Computed values

Task: estimate the PET-OMat-S (machine-learned potential) result for trigonal LiGeBiTe3 (P3m1, no. 156) (remark: without LO-TO splitting).
Answer: top zone-centre optical mode 212 cm⁻¹

Task: estimate the HSE06 result for a (100) surface slab of SrIn2Bi (about 10 Å thick (on the ordered crystal's own axes), with Ga for the outermost In).
Answer: work function Φ 3.47 eV